CdTe (cadmium(II) telluride), Ru atom occupying a Cd lattice site, charge +2, atom: Cd with 4 Te at 2.81 to 2.97 Å, 4.6 Å from the defect by r2SCAN ΔSCF (remark: such values missed their lab check, which had only other elements) -> core-level Cd 3d binding-energy shift (relative to the perfect crystal) 0.48 eV, initial-state part of the Cd 3d shift (relative to the perfect crystal) 0.54 eV, final-state (screening) part of the Cd 3d shift (relative to the perfect crystal) -0.06 eV